Simulation summary

At the GGA-PBEsol level, GaAlP2 (#166) (biaxially strained by +1% in the (0001) plane) shows an energy difference ΔE with respect to the unstrained lattice of 2.087 meV atom⁻¹ and an average in-plane stress (σxx + σyy)/2 (tensile > 0) of 1.732 GPa. According to PET-OMAD-S (machine-learned potential), MgZnO2 (R3m) (-1.5% biaxial strain in the (0001) plane) has an energy difference ΔE with respect to the unstrained lattice of 4.098 meV atom⁻¹ and an average in-plane stress (σxx + σyy)/2 (tensile > 0) of -3.726 GPa. At the r²SCAN level, CsPbBr3 (cesium lead tribromide) (#167) (biaxially strained by -3% in the (0001) plane) shows an energy difference ΔE with respect to the unstrained lattice of 6.666 meV atom⁻¹ and an average in-plane stress (σxx + σyy)/2 (tensile > 0) of -0.846 GPa. According to PET-MAD-S 1.6 (machine-learned potential), K3ZnF6 (P-1) (+3% biaxial strain in the (001) plane, other dimensions held) has an energy difference ΔE with respect to the unstrained lattice of 7.406 meV atom⁻¹ and an average in-plane stress (σxx + σyy)/2 (tensile > 0) of 2.243 GPa. At the r²SCAN level, Sr2AsI (#166) (uniaxial strain ε = +1.5% along [1-100]) shows an energy difference ΔE with respect to the unstrained lattice of 1.282 meV atom⁻¹ and an axial stress under uniaxial loading (tensile positive) of 0.759 GPa. At the GGA-PBEsol level, Hg2Mg4SeTe5 (#156) (uniaxial strain ε = +1.6% along [11-20]) shows an energy difference ΔE with respect to the unstrained lattice of 0.760 meV atom⁻¹ and an axial stress under uniaxial loading (tensile positive) of 0.480 GPa. According to PBEsol+SOC, cubic mercuric telluride (#216) (biaxially strained by +0.5% in the (110) plane) has an energy difference ΔE with respect to the unstrained lattice of 0.313 meV atom⁻¹ and an average in-plane stress (σxx + σyy)/2 (tensile > 0) of 0.332 GPa. At the GGA-PBEsol level, wurtsalt ZnZrN2 (P3m1) (+3% biaxial strain in the (0001) plane) shows an energy difference ΔE with respect to the unstrained lattice of 27.26 meV atom⁻¹ and an average in-plane stress (σxx + σyy)/2 (tensile > 0) of 11.96 GPa. At the LDA level, B2NP (#156) (biaxially strained by +3% in the (10-10) plane) shows an energy difference ΔE with respect to the unstrained lattice of 27.42 meV atom⁻¹ and an average in-plane stress (σxx + σyy)/2 (tensile > 0) of 16.56 GPa. According to PET-OMat-S (machine-learned potential), LiVCoAl (#216) (biaxially strained by -1.2% in the (001) plane) has an energy difference ΔE with respect to the unstrained lattice of 2.718 meV atom⁻¹ and an average in-plane stress (σxx + σyy)/2 (tensile > 0) of -3.060 GPa. According to PET-OMAD-S (machine-learned potential), In3AlP4 (#121) (biaxially strained by -1.6% in the (100) plane) has an energy difference ΔE with respect to the unstrained lattice of 3.523 meV atom⁻¹ and an average in-plane stress (σxx + σyy)/2 (tensile > 0) of -1.487 GPa. At the r²SCAN level, chalcostibite copper antimony disulphide (#62) (biaxially strained by -0.5% in the (001) plane) shows an energy difference ΔE with respect to the unstrained lattice of 0.350 meV atom⁻¹ and an average in-plane stress (σxx + σyy)/2 (tensile > 0) of -0.538 GPa. At the rev-vdW-DF2 level, NaLiAg2HfS4 (P-42m) (-2% biaxial strain in the (001) plane) shows an energy difference ΔE with respect to the unstrained lattice of 4.307 meV atom⁻¹ and an average in-plane stress (σxx + σyy)/2 (tensile > 0) of -1.507 GPa. According to GGA-PBEsol, AgCuTl2S4 (I-42m) (+2.4% biaxial strain in the (001) plane) has an energy difference ΔE with respect to the unstrained lattice of 3.912 meV atom⁻¹ and an average in-plane stress (σxx + σyy)/2 (tensile > 0) of 1.100 GPa. At the MACE-MPA-0 (machine-learned potential) level, GeSi7 (#25) (uniaxial strain ε = +2% along [001]) shows an energy difference ΔE with respect to the unstrained lattice of 2.205 meV atom⁻¹ and an axial stress under uniaxial loading (tensile positive) of 1.755 GPa. According to PET-OMat-S (machine-learned potential), Cu3Ni3Sn2 (Fmmm) (+1.5% biaxial strain in the (100) plane) has an energy difference ΔE with respect to the unstrained lattice of 1.859 meV atom⁻¹ and an average in-plane stress (σxx + σyy)/2 (tensile > 0) of 1.453 GPa. According to PET-OMAD-S (machine-learned potential), ScAuGe (#216) (uniaxial strain ε = +1.6% along [111]) has an energy difference ΔE with respect to the unstrained lattice of 2.187 meV atom⁻¹ and an axial stress under uniaxial loading (tensile positive) of 2.214 GPa. According to r²SCAN, CsTlIn2I4 (#10) (uniaxial strain ε = +1% along [010]) has an energy difference ΔE with respect to the unstrained lattice of 0.111 meV atom⁻¹ and an axial stress under uniaxial loading (tensile positive) of 0.077 GPa. At the GGA-PBEsol level, LuTaSe4 (#13) (uniaxial strain ε = -2% along [010]) shows an energy difference ΔE with respect to the unstrained lattice of 2.165 meV atom⁻¹ and an axial stress under uniaxial loading (tensile positive) of -1.470 GPa. According to r2SCAN+D4, Al3BN4 (#215) ((110)-plane biaxial strain: +1%, cell clamped out of plane) has an energy difference ΔE with respect to the unstrained lattice of 3.427 meV atom⁻¹ and an average in-plane stress (σxx + σyy)/2 (tensile > 0) of 5.935 GPa. At the r²SCAN level, Hg6ZnS2Se5 (#160) (+2.25% [0001]/[1-100] shear strain) shows an energy difference ΔE with respect to the unstrained lattice of 0.567 meV atom⁻¹ and a tangential stress of 0.294 GPa. According to AM05, beta-SrCN2 (R-3m) (+3.6% shear strain between [11-20] and [0001]) has an energy difference ΔE with respect to the unstrained lattice of 0.322 meV atom⁻¹ and a tangential stress of 0.174 GPa. According to SevenNet-0+D3(BJ) (machine-learned potential), Cu2Al2SeSTe2 (#5) (+3% uniaxial deformation along [010], cell otherwise fixed) has an energy difference ΔE with respect to the unstrained lattice of 5.543 meV atom⁻¹ and an axial stress under uniaxial loading (tensile positive) of 2.528 GPa. At the LDA level, MgSc2GeO6 (#164) (biaxially strained by +1.6% in the (0001) plane) shows an energy difference ΔE with respect to the unstrained lattice of 3.594 meV atom⁻¹ and an average in-plane stress (σxx + σyy)/2 (tensile > 0) of 3.202 GPa.